Calculated properties

Crystal & Space group & System & Method & Remark & Result \\
\hline
Al₅NP₄ & #82 & neutral vacant Al site (Va_Al) (next to 1 N), supercell size: 30 atoms & M05-2X & - & calculated widest band gap in the vicinity of the Fermi level 2.977 eV; calculated energy gap between occupied and unoccupied states 2.977 eV; net spin magnetisation per cell 1 μB; highest spin moment of any atom 0.276 μB \\
Cu₂NiPt & #139 & - & r²SCAN+rVV10 & - & D(E) averaged from about 0.4 eV below to about 0.4 eV above EF 1.221 states/eV per atom \\
Mg3La4Ge & P4/mmm & - & r2SCAN & - & heat of formation -0.31 eV per atom \\
In₅NP₄(112̄0) surface & #160 & t_film = 4.0 Å & r2SCAN & - & surface energy 0.50 J/m² \\
ZrTi2Fe3 & P4/mmm & (110) surface, 6.3 Å film & r2SCAN & doubtful & magnetization M 0.43 μB/atom \\
Pt₃RhNb & #63 & - & PBEsol & - & elastic Debye temperature θD 354.2 K \\
Sc3P & Pnma & (010) surface, 12.4 Å film & PET-OMat-S (machine-learned potential) & - & surface energy 1.24 J/m² \\
SnTi₂ & - & thin (101̄0)-oriented layer, thickness ≈ 8 Å, Ga substituted for the outermost Sn & WC & - & electron work function 3.92 eV \\
ordered Hf₀.₅Zr₀.₅WC₂(010) surface & #12 & t_film = 4.7 Å & PBEsol & - & electron work function 4.02 eV \\
CuNiCo₂(100) surface & #119 & t_film = 7.0 Å & EAM (force field) & - & surface energy 1.89 J/m² \\
SrPdSb & P63/mmc & (11-20) surface, 6.7 Å film & PBEsol & - & electron work function 3.84 eV \\
Ba4Rh2AgAuN2 & I4/mmm & - & LDA & - & D(E) averaged from about 0.4 eV below to about 0.4 eV above EF 0.379 states/eV per atom; mixing energy relative to Ba₂RhAgN and Ba₂RhAuN in the P4/mmm structure -0.343 meV/atom \\
AgLaF₄(101) surface & #123 & t_film = 9.9 Å & SG4 & - & IP 5.99 eV \\
ThSi2-type YSi₂ & #141 & substitutional Sn on the Y site (Sn_Y), 1/10 substitution & r²SCAN+rVV10 & - & D(E) averaged from about 0.4 eV below to about 0.4 eV above EF 0.420 states/eV per atom \\
VK₂Br₆(001) surface & #12 & t_film = 17.8 Å & HSE06 & - & highest spin moment of any atom 1.065 μB \\
Cu3Ge & P63/mmc & - & HSE06 & - & D(E) averaged from about 0.4 eV below to about 0.4 eV above EF 0.213 states/eV per atom \\